DFT results

## aqueous cleavage of the Si-H bond of Si-H at a corner of a ten-atom cage cut from silicon and capped with H, as on a (111) face (a cluster model of silicon) by HF2⁻, extra explicit waters: 3, etchant: 1 M, mechanism: associative
ωB97M-V/C-PCM//B3LYP-D4 results
remark: this method missed its lab check
relative Gibbs energy of the pre-reactive complex (25 °C, separated reactants as zero): 37.2 kJ mol⁻¹
free energy of activation from the separated reactants to the first transition state at 25 °C (Si–F bond formation with 2 hydrogen transfers): 73.8 kJ mol⁻¹
Gibbs free energy of the intermediate (adduct) relative to the separated reactants at 25 °C: 62.8 kJ mol⁻¹
Gibbs energy change from the separated reactants to transition state 2 (Si–H bond scission accompanied by hydrogen transfer) at 25 °C: 128.1 kJ mol⁻¹
ΔG(separated reactants → product complex) at 25 °C: 10.8 kJ mol⁻¹

## HF-assisted hydrolysis of the Si–F bond in Si(OH)F2-F in aqueous solution, extra explicit waters: 3, etchant: 1 M, mechanism: associative
ωB97M-V/SMD//B3LYP-D4 results
remark: this method missed its lab check
relative Gibbs energy of the pre-reactive complex (25 °C, separated reactants as zero): 31.3 kJ mol⁻¹
ΔG for forming the first intermediate, an adduct, from the separate reactants at 25 °C: 13.0 kJ mol⁻¹
ΔG(IM2) relative to isolated reactants (adduct, T = 25 °C): 14.2 kJ mol⁻¹
G_rel of TS3 (breaking Si···F bond, 3 H transfers, zero at separated reactants, 25 °C): 42.4 kJ mol⁻¹
ΔG(separated reactants → product complex) at 25 °C: 23.8 kJ mol⁻¹

## wet-etch step in which aqueous OH⁻ breaks the Ge-H bond of SiGe (modeled as the cluster Ge(SiH3)(OH)2-H), extra explicit waters: 3, etchant: 1 M, mechanism: associative
PBE0-D3(BJ)/SMD//B3LYP-D4 results
remark: this method missed its lab check
relative Gibbs energy of the pre-reactive complex (25 °C, separated reactants as zero): 10.8 kJ mol⁻¹
activation free energy ΔG‡ from the isolated reactants to TS1 at 25 °C (H transfer with formation of the Ge-O bond): 28.0 kJ mol⁻¹
ΔG for forming the first intermediate, an adduct, from the separate reactants at 25 °C: 26.4 kJ mol⁻¹
Gibbs energy at 25 °C of the second transition state, where the germanium–hydrogen bond breaks, referenced to infinitely separated reactants: 83.7 kJ mol⁻¹
free energy of intermediate 2, with the bond cleaved and a new group on the centre, relative to the isolated reactants at 25 °C: 75.8 kJ mol⁻¹
Gibbs free energy of TS3 (H transfer) relative to the separated reactants at 25 °C: 79.1 kJ mol⁻¹

## Si-Ge bond breaking by HF(aq) in SiGe modeled as a SiH(OH)2-GeH3 cluster, extra explicit waters: 3, etchant: 1 M, mechanism: associative
LC-ωPBE-D3(BJ)/SMD//B3LYP-D4 results
remark: this method missed its lab check
relative Gibbs energy of the pre-reactive complex (25 °C, separated reactants as zero): 19.3 kJ mol⁻¹
free energy of activation from the separated reactants to the first transition state at 25 °C (Si–F bond formation with 2 hydrogen transfers): 52.8 kJ mol⁻¹
ΔG for forming the first intermediate, an adduct, from the separate reactants at 25 °C: 50.1 kJ mol⁻¹
Gibbs energy at 25 °C of the second transition state, where the silicon–germanium bond breaks, referenced to infinitely separated reactants: 74.0 kJ mol⁻¹
free energy of intermediate 2, with the bond cleaved and a new group on the centre, relative to the isolated reactants at 25 °C: 51.0 kJ mol⁻¹
ΔG(separated reactants → product complex) at 25 °C: -95.4 kJ mol⁻¹

## aqueous cleavage of the B-O bond of B(OH)2-OPO(OH)2 (a cluster model of borophosphosilicate glass) by OH⁻, extra explicit waters: 3, etchant: 1 M, mechanism: associative
LC-ωPBE-D3(BJ)/SMD//B3LYP-D4 results
remark: this method missed its lab check
relative Gibbs energy of the pre-reactive complex (25 °C, separated reactants as zero): -81.9 kJ mol⁻¹
free energy of the B–O bond-forming transition state TS1 relative to the isolated reactants at 25 °C: -54.6 kJ mol⁻¹
ΔG for forming the first intermediate, an adduct, from the separate reactants at 25 °C: -70.7 kJ mol⁻¹
ΔG(IM2) relative to isolated reactants (adduct, T = 25 °C): -76.5 kJ mol⁻¹
relative Gibbs energy of TS3 (B-O scission, 25 °C, separated reactants = 0): -56.4 kJ mol⁻¹
ΔG(separated reactants → product complex) at 25 °C: -95.6 kJ mol⁻¹

## the aqueous cleavage of the Ga-P bond of Ga(OH)2(H2O)-PH2 (a cluster model of GaP) by H3PO4, 3 further explicit waters, etchant at 1 mol/L, a path on which the metal first binds the new group
ωB97M-V/SMD//B3LYP-D4 results
remark: this method missed its lab check; includes the metal's uptake of water; the metal may hold too few waters
relative Gibbs energy of the pre-reactive complex (25 °C, separated reactants as zero): -18.9 kJ mol⁻¹
free energy of the Ga–O bond-forming transition state TS1 relative to the isolated reactants at 25 °C: 5.2 kJ mol⁻¹
G(first intermediate) − G(separated reactants) at 25 °C (intermediate with the bond intact and a new non-water group on the metal): -39.0 kJ mol⁻¹
G_rel of the 2nd TS (2 H transfers, T = 25 °C, zero at isolated reactants): 35.9 kJ mol⁻¹
G(INT2) − G(separated reactants) at 25 °C (bond intact, new non-aqua ligand on the metal): -18.7 kJ mol⁻¹
ΔG(separated reactants → product complex) at 25 °C: -36.6 kJ mol⁻¹

## aqueous cleavage of the Si-O bond of SiH-O at a corner of the cage Si4O6, whose other corners bear H (a cluster model of hydrogen silsesquioxane) by HF2⁻, extra explicit waters: 3, etchant: 1 M, mechanism: associative
r2SCAN-D4/SMD//B3LYP-D4 results
remark: this method missed its lab check
relative Gibbs energy of the pre-reactive complex (25 °C, separated reactants as zero): 26.7 kJ mol⁻¹
Gibbs free energy of the intermediate (adduct) relative to the separated reactants at 25 °C: -1.8 kJ mol⁻¹
Gibbs energy at 25 °C of the second transition state, where the silicon–oxygen bond breaks, referenced to infinitely separated reactants: 3.8 kJ mol⁻¹
ΔG(separated reactants → product complex) at 25 °C: -80.4 kJ mol⁻¹

## hydrolytic cleavage by H3O⁺(aq) of the Si–N bond in Si(NHSiH3)(OSiH3)(OH)-NHSiH3 (a molecular model of SiO_xN_y), extra explicit waters: 3, etchant: 1 M, mechanism: associative
ωB97M-V/SMD//B3LYP-D4 results
remark: this method missed its lab check
relative Gibbs energy of the pre-reactive complex (25 °C, separated reactants as zero): 25.9 kJ mol⁻¹
free energy of the Si–O bond-forming transition state TS1 relative to the isolated reactants at 25 °C: 45.9 kJ mol⁻¹
ΔG for forming the first intermediate, an adduct, from the separate reactants at 25 °C: 31.5 kJ mol⁻¹
ΔG(IM2) relative to isolated reactants (adduct, T = 25 °C): 51.1 kJ mol⁻¹
Gibbs free energy of the third intermediate (adduct) relative to the separated reactants at 25 °C: 0.4 kJ mol⁻¹
ΔG(isolated reactants → Si–N cleavage TS4) at 25 °C: 22.3 kJ mol⁻¹

## rupture of the Si–O linkage of Si(OH)3-OSi(OH)3 (a molecular model of SiO2) in water on attack by HO2⁻ (whose O–O linkage stays intact), extra explicit waters: 3, etchant: 1 M, mechanism: associative
LC-ωPBE-D3(BJ)/SMD//B3LYP-D4 results
remark: this method missed its lab check
relative Gibbs energy of the pre-reactive complex (25 °C, separated reactants as zero): -21.5 kJ mol⁻¹
activation free energy ΔG‡ from the isolated reactants to TS1 at 25 °C (H transfer with formation of the Si-O bond): 22.7 kJ mol⁻¹
Gibbs free energy of the intermediate (adduct) relative to the separated reactants at 25 °C: 0.2 kJ mol⁻¹
Gibbs energy at 25 °C of the second transition state, where the silicon–oxygen bond breaks, referenced to infinitely separated reactants: 41.6 kJ mol⁻¹
ΔG(separated reactants → product complex) at 25 °C: 8.7 kJ mol⁻¹

## HF2⁻-induced rupture of the Si–C bond of Si(OH)3-CH2SiH3 (a molecular model of SiC or SiCO) in aqueous media, extra explicit waters: 4, etchant: 1 M, mechanism: associative
LC-ωPBE-D3(BJ)/SMD//B3LYP-D4 results
remark: this method missed its lab check
relative Gibbs energy of the pre-reactive complex (25 °C, separated reactants as zero): 9.1 kJ mol⁻¹
free energy of the Si–F bond-forming transition state TS1 relative to the isolated reactants at 25 °C: 63.4 kJ mol⁻¹
Gibbs free energy of the intermediate (adduct) relative to the separated reactants at 25 °C: 38.2 kJ mol⁻¹
relative Gibbs energy of TS2 at 25 °C (Si-C cleavage and 3 H transfers, separated reactants = 0): 155.4 kJ mol⁻¹
ΔG(separated reactants → product complex) at 25 °C: -67.8 kJ mol⁻¹

## the aqueous oxidation of the Si-Si bond of Si(OH)3-SiH3 (a cluster model of silicon) by HO2⁻, no further explicit waters, etchant at 1 mol/L, multistep oxidation
ωB97M-V/C-PCM//B3LYP-D4 results
remark: this method missed its lab check; with so few waters the separated reactants lie too high, so the etchant seems too reactive
relative Gibbs energy of the pre-reactive complex (25 °C, separated reactants as zero): -51.5 kJ mol⁻¹
activation free energy ΔG‡ from the isolated reactants to TS1 at 25 °C (H transfer with formation of the Si-O bond): -21.4 kJ mol⁻¹
Gibbs free energy of the intermediate (adduct) relative to the separated reactants at 25 °C: -56.2 kJ mol⁻¹
G_rel of TS2 (Si–O formation + Si–Si scission + O–O scission + H transfer, 25 °C, zero at isolated reactants): -31.5 kJ mol⁻¹
ΔG(separated reactants → product complex) at 25 °C: -592.4 kJ mol⁻¹

## oxidation of the Ge–Ge bond in the germanium cluster model GeH2F–GeH3 by peracetic acid in aqueous solution, 3 extra explicit H2O, [etchant] = 1 M, multistep oxidation pathway
r2SCAN-D4/SMD//B3LYP-D4 results
remark: this method missed its lab check
relative Gibbs energy of the pre-reactive complex (25 °C, separated reactants as zero): 23.1 kJ mol⁻¹
Gibbs free energy of the intermediate (adduct) relative to the separated reactants at 25 °C: 43.8 kJ mol⁻¹
Gibbs free energy change from the free reactants to the second transition state (Ge–O bond forms as the Ge–Ge and O–O bonds break, with 2 hydrogen transfers) at 25 °C: 70.2 kJ mol⁻¹
ΔG(separated reactants → product complex) at 25 °C: -343.3 kJ mol⁻¹